Computed values

According to r2SCAN, PbBiO2F (P21/m, no. 11) has a calculated density of 8.68 g/cm3 and a crystal binding energy relative to isolated atoms of 3.99 eV/atom. At the r2SCAN level, FeCo3H (I4mm, no. 107) shows a calculated density of 8.44 g/cm3, an E_compound − E_competing phases of 136 meV atom⁻¹, a crystal binding energy relative to isolated atoms of 4.19 eV/atom and an electronic DOS g(EF) of 0.67 per eV per atom. At the r2SCAN+U level, K3NiSiO5 (P1) shows a calculated density of 2.66 g/cm3 and an E_compound − E_competing phases of 66 meV atom⁻¹. According to optB86b-vdW, Hg2PdI6 (P-1, no. 2) has a calculated density of 6.33 g/cm3. At the r2SCAN+rVV10 level, TaI3Br2 (P-1, no. 2) shows a calculated density of 5.55 g/cm3, an E_compound − E_competing phases of 3 meV atom⁻¹ and a crystal binding energy relative to isolated atoms of 3.34 eV/atom. At the r2SCAN+rVV10 level, 1T-platinum ditelluride shows a calculated density of 9.97 g/cm3, an E_compound − E_competing phases of -80 meV atom⁻¹, a crystal binding energy relative to isolated atoms of 4.14 eV/atom and an electronic DOS g(EF) of 0.40 per eV per atom. As measured, it has a density of 9.8 g/cm³ (CdI2 type, single crystal, slightly Pt-deficient, trace S, hydrostatic weighing). At the r2SCAN+rVV10 level, orthorhombic distrontium silicide shows a calculated density of 3.42 g/cm3, an E_compound − E_competing phases of -37 meV atom⁻¹ and a crystal binding energy relative to isolated atoms of 3.38 eV/atom. At the r2SCAN level, Mn3RuSnSb3 (C2/c, no. 15) shows a calculated density of 7.62 g/cm3, a crystal binding energy relative to isolated atoms of 3.52 eV/atom and an electronic DOS g(EF) of 0.503 per eV per atom. According to r2SCAN, MnP-type FeP (Pnma) (no spin) has a calculated density of 6.52 g/cm3, a crystal binding energy relative to isolated atoms of 4.40 eV/atom and an electronic DOS g(EF) of 0.859 per eV per atom. Experiment gives FeP (MnP type, Pnma) a density of 6.07 g/cm³ (298 K). At the r2SCAN level, VWN2 (P63/mmc) shows a calculated density of 11.25 g/cm3, an E_compound − E_competing phases of 26 meV atom⁻¹, a crystal binding energy relative to isolated atoms of 6.44 eV/atom and an electronic DOS g(EF) of 0.13 per eV per atom. According to PBEsol, NiTi2S4 (Fd-3m, no. 227) has a calculated density of 4.04 g/cm3 and an electronic DOS g(EF) of 0.28 per eV per atom. At the r2SCAN level, GdCu2MnO6 (C2/m) shows a calculated density of 6.06 g/cm3, an E_compound − E_competing phases of 133 meV atom⁻¹, a crystal binding energy relative to isolated atoms of 4.98 eV/atom and an electronic DOS g(EF) of 0.56 per eV per atom. According to r2SCAN, KCd4Tl (Cmcm) (no spin) has a calculated density of 6.66 g/cm3, a crystal binding energy relative to isolated atoms of 1.28 eV/atom and an electronic DOS g(EF) of 0.41 per eV per atom. According to r2SCAN+U, Ho2NiMnO6 (P21/c) has a calculated density of 8.37 g/cm3 and an E_compound − E_competing phases of -35 meV atom⁻¹. At the r2SCAN level, NaNi(SO4)F (C2/c, no. 15) shows a calculated density of 3.63 g/cm3, an E_compound − E_competing phases of -15 meV atom⁻¹ and a crystal binding energy relative to isolated atoms of 4.45 eV/atom. According to PBE, B2O3 (Pna21) has a calculated density of 1.77 g/cm3 and a crystal binding energy relative to isolated atoms of 6.74 eV/atom. Experiment gives B2O3 (amorphous) a density of 1812 kg/m³ (298 K). Experiment gives B2O3 (phase not stated) a cohesive energy of 3145.7 kJ/mol, or 6.5206 eV per atom (298 K, standard enthalpy of atomisation). According to r2SCAN, Ba5HgSb3 (P63/mcm, no. 193) has a calculated density of 5.81 g/cm3, an E_compound − E_competing phases of 39 meV atom⁻¹, a crystal binding energy relative to isolated atoms of 3.17 eV/atom and an electronic DOS g(EF) of 0.49 per eV per atom. According to r2SCAN, RbLiMnO2 (Amm2, no. 38) has a calculated density of 3.95 g/cm3, an E_compound − E_competing phases of 14 meV atom⁻¹ and a crystal binding energy relative to isolated atoms of 4.03 eV/atom. According to r2SCAN, α-cadmium sulphate has a calculated density of 4.71 g/cm3, an E_compound − E_competing phases of -92 meV atom⁻¹ and a crystal binding energy relative to isolated atoms of 4.10 eV/atom. Measurements on it find a density of 4.691 g/cm³ (293 K). According to r2SCAN, Tl2AgAuCl4 (Fmmm, no. 69) has a calculated density of 6.28 g/cm3, an E_compound − E_competing phases of 34 meV atom⁻¹ and a crystal binding energy relative to isolated atoms of 2.78 eV/atom. According to r2SCAN, rubidium hexafluorohafnate (Rb2HfF6) (Fm-3m, no. 225) has a calculated density of 4.52 g/cm3 and a crystal binding energy relative to isolated atoms of 5.11 eV/atom. At the r2SCAN+rVV10 level, RaSrSF2 (P4/nmm, no. 129) shows a calculated density of 5.84 g/cm3, an E_compound − E_competing phases of 88 meV atom⁻¹ and a crystal binding energy relative to isolated atoms of 5.09 eV/atom. At the r2SCAN+rVV10 level, K2NiVCl6 (I4/m, no. 87) shows a calculated density of 2.97 g/cm3, an E_compound − E_competing phases of 34 meV atom⁻¹ and a crystal binding energy relative to isolated atoms of 3.73 eV/atom. According to r2SCAN, Ti3NiB3 (Cmcm, no. 63) has a calculated density of 5.30 g/cm3, an E_compound − E_competing phases of 40 meV atom⁻¹, a crystal binding energy relative to isolated atoms of 6.14 eV/atom and an electronic DOS g(EF) of 0.49 per eV per atom. According to r2SCAN+U, MgTi2O4 (I41/a, no. 88) has a calculated density of 3.89 g/cm3 and an E_compound − E_competing phases of -23 meV atom⁻¹. When MgTi2O4 (spinel, Fd-3m) is measured, the density is 4.05 g/cm³ (pycnometry). According to r2SCAN+rVV10, LiBaN (I4/mmm) has a calculated density of 4.24 g/cm3, an E_compound − E_competing phases of 250 meV atom⁻¹, a crystal binding energy relative to isolated atoms of 3.21 eV/atom and an electronic DOS g(EF) of 0.56 per eV per atom. According to r2SCAN+rVV10, UO2(OH)2·H2O (Pnc2, no. 30) has a calculated density of 4.74 g/cm3, an E_compound − E_competing phases of 28 meV atom⁻¹ and a crystal binding energy relative to isolated atoms of 4.87 eV/atom. Experiment gives UO3(H2O)2 (schoepite, Pbca) a density of 4.83 g/cm³ (X-ray density). At the r2SCAN level, NaGeIrO4 (P4122, no. 91) shows a calculated density of 7.27 g/cm3, an E_compound − E_competing phases of 55 meV atom⁻¹ and a crystal binding energy relative to isolated atoms of 4.83 eV/atom. At the r2SCAN+D4 level, delafossite-type copper tantalum nitride shows a calculated density of 9.21 g/cm3 and an E_compound − E_competing phases of 152 meV atom⁻¹. At the r2SCAN level, CaEuSi4 (I-4m2, no. 119) shows a calculated density of 4.09 g/cm3, an E_compound − E_competing phases of 9 meV atom⁻¹, a crystal binding energy relative to isolated atoms of 4.31 eV/atom and an electronic DOS g(EF) of 0.31 per eV per atom. According to r2SCAN+rVV10, Ir2SbAsTe2 (P21, no. 4) has a calculated density of 11.05 g/cm3, an E_compound − E_competing phases of 28 meV atom⁻¹ and a crystal binding energy relative to isolated atoms of 4.81 eV/atom. At the r2SCAN level, MgAl2GeO6 (R3, no. 146) shows a calculated density of 4.55 g/cm3 and a crystal binding energy relative to isolated atoms of 5.78 eV/atom.